Simulation summary

Within r2SCAN+rVV10, the reaction [C2H3O2]* + MoOF4 → F* + [C2H3O2]MoOF3* at a full inhibitor layer of acetic acid (bound by AcOH + OH* → C2H3O2* + H2O; 5.4 per nm²), less one molecule per cell, on a-Al2O3 (7.2 OH/nm²) (1.11 nm² cell) (remark: not checked against measurements; an unconfirmed saddle; one patch of a glass that a learned potential made; the reference layer relaxed to a lower form; the slab has a lower form) is found to have an apparent barrier (transition state vs. separated reactants) of -0.24 eV and an activation barrier relative to the adsorbed state of 0.80 eV.

The reaction Si-O + HCl → Si-Cl + H-O of one molecule with one Si-O bond in amorphous SiO2 with one OH group to six Si (modelled as Si36O75H6) (lowest found in a search over such bonds) was studied in r2SCAN+rVV10 (remark: barely checked against measurements; the glass is a bond-switching model; probably about 0.2 eV too low, to judge by coupled cluster on molecules; a higher saddle may lie on the way), where its transition-state energy relative to the gas-phase molecule and pristine glass equals 0.63 eV.

Within rev-vdW-DF2//r2SCAN+rVV10, the reaction O-H* + HfCl4 → O-HfCl3* + HCl at a full inhibitor layer of trimethoxy(propyl)silane (bound by Si(nPr)(OMe)3 + H* → SiC5H13O2* + CH4O; 1.6 per nm²) on a-Ta2O5 (4.7 OH/nm²) (1.27 nm² cell) (remark: not checked against measurements; one patch of a glass that a learned potential made; the slab has a lower form) is found to have an apparent barrier (transition state vs. separated reactants) of -0.57 eV, an activation barrier relative to the adsorbed state of 0.69 eV, an ETS(inhibited) − ETS(uninhibited), each at its best site of 0.57 eV, a reaction energy to the adsorbed products, relative to the separated reactants of -0.94 eV and an overall energy change of reaction from isolated reactants to isolated products of -0.63 eV.

Within rev-vdW-DF2//r2SCAN+rVV10, the reaction O-H* + Hf(OtBu)4 → O-Hf(OtBu)3* + tBuOH (Hf(OtBu)4 = tetrakis(tert-butoxo)hafnium) at a full inhibitor layer of trimethoxy(propyl)silane (bound by Si(nPr)(OMe)3 + H* → SiC5H13O2* + CH4O; 2.5 per nm²) on amorphous HfO2 with 6.7 OH per nm² (1.19 nm² cell) (remark: not checked against measurements; from a constrained structure, not a true saddle; one patch of a glass that a learned potential made) is found to have an apparent barrier (transition state vs. separated reactants) of 4.02 eV and an ETS(inhibited) − ETS(uninhibited), each at its best site of 5.52 eV.

The reaction [C5H14NSi]* + Hf(OtBu)4 → OtBu* + [C5H14NSi]Hf(OtBu)3* (Hf(OtBu)4 = tetrakis(tert-butoxo)hafnium) at a full inhibitor layer of (dimethylamino)trimethylsilane (bound by SiMe3(NMe2) → SiC5H14N* + ½ H2; 2.0 per nm²) on clean tungsten (110) surface (1.48 nm² cell) was studied in rev-vdW-DF2//r2SCAN+rVV10 (remark: not checked against measurements; from a constrained structure, not a true saddle), where its apparent barrier (transition state vs. separated reactants) equals 2.55 eV and its activation barrier relative to the adsorbed state equals 3.19 eV.

Within r2SCAN on r2SCAN+rVV10 geometries, the reaction Si-O + NH3 → Si-NH2 + H-O of one molecule with one Si-O bond in Si2N2O glass (lowest found in a search over such bonds) (remark: barely checked against measurements; a learned potential made the glass; probably about 0.2 eV too low, to judge by coupled cluster on molecules; the attacked bond doesn't fully break) is found to have a transition-state energy relative to the gas-phase molecule and pristine glass of 0.57 eV.

The reaction N-H* + MoCl5 → N-MoCl4* + HCl on AlN(0001), with NH2 on three in four of the top Al atoms and NH3 on the rest (1.00 nm² cell) was studied in optB88-vdW//r2SCAN+rVV10 (remark: r2SCAN+rVV10 missed its lab check on barriers; a lower path may exist; a proton moves first, over the path's highest saddle; other bonds change too; the polar slab has an unscreened field), where its transition-state energy (relative to the separated reactants, after a proton's move) equals -0.65 eV.

The reaction O-H* + CoCp2 → O-Co(C5H5)* + CpH (CoCp2 = bis(cyclopentadienyl)cobalt) at a full inhibitor layer of (dimethylamino)trimethylsilane (bound by SiMe3(NMe2) + H* → SiC3H9* + C2H7N; 0.7 per nm²) on SiOCH, modeled as methylated amorphous SiO2 with 2.8 Si-CH3 and 1.4 OH per nm² (1.45 nm² cell) was studied in optB88-vdW//r2SCAN+rVV10 (remark: not checked against measurements; one patch of a glass that a learned potential made; the slab may have a lower form), where its apparent barrier (transition state vs. separated reactants) equals 0.79 eV, its activation barrier relative to the adsorbed state equals 1.56 eV, its ETS(inhibited) − ETS(uninhibited), each at its best site equals 0.50 eV, its reaction energy to the adsorbed products, relative to the separated reactants equals -0.08 eV and its overall energy change of reaction from isolated reactants to isolated products equals 1.20 eV.

The reaction Hf(MeCp)2Me(OMe) → C14H19HfO* + H* (by C-H scission; Hf(MeCp)2Me(OMe) = methoxo(methyl)bis(methylcyclopentadienyl)hafnium) at a full inhibitor layer of trimethoxy(propyl)silane (bound by Si(nPr)(OMe)3 → SiC6H15O3* + ½ H2; 1.9 per nm²) on clean ruthenium (0001) surface (1.57 nm² cell) was studied in rev-vdW-DF2//r2SCAN+rVV10 (remark: not checked against measurements), where its apparent barrier (transition state vs. separated reactants) equals 1.60 eV, its activation barrier relative to the adsorbed state equals 2.27 eV and its ETS(inhibited) − ETS(uninhibited), each at its best site equals 3.33 eV.

Within r2SCAN+rVV10, the reaction N-[C2H6ClSi]* + Hf(NMe2)4 → N-Hf(NMe2)3* + [C2H6ClSi]NMe2 (Hf(NMe2)4 = tetrakis(dimethylamido)hafnium) at a full inhibitor layer of dichlorodimethylsilane (bound by SiMe2Cl2 + H* → SiC2H6Cl* + HCl; 2.6 per nm²) on a-Si3N4 slab terminated by NH2 (4.3 nm⁻²) and NH (4.3 nm⁻²) (1.16 nm² cell) (remark: not checked against measurements; from a constrained structure, not a true saddle; its edge-sharing tetrahedra may be unusually reactive; one patch of a glass that a learned potential made; the slab has a lower form) is found to have an apparent barrier (transition state vs. separated reactants) of 3.88 eV and an activation barrier relative to the adsorbed state of 4.65 eV.

The reaction MoO2Cl2 → MoO2Cl2* (between the inhibitors) at a full inhibitor layer of butylamine (bound by BuNH2 → C4H10N* + ½ H2; 5.9 per nm²), less one molecule per cell, on clean molybdenum (110) surface (1.54 nm² cell) was studied in optB88-vdW//r2SCAN+rVV10 (remark: not checked against measurements; the inhibitors move aside, over an unknown barrier; the top may be a constrained point on the way into the layer), where its apparent barrier (transition state vs. separated reactants) equals 0.30 eV.

The reaction Si-CH3 + H2 → Si-H + CH4 of one molecule with one Si-CH3 bond in a-SiCN:H with 39 at.% H (modeled as Si36N22C28H54) (mean over 3 typical bonds) was studied in r2SCAN on r2SCAN+rVV10 geometries (remark: barely checked against measurements; the glass is a bond-switching model; probably about 0.2 eV too low, to judge by coupled cluster on molecules), where its transition-state energy relative to the gas-phase molecule and pristine glass equals 2.90 eV and its barrier height from the molecule's lowest-energy configuration adjacent to the bond equals 2.93 eV.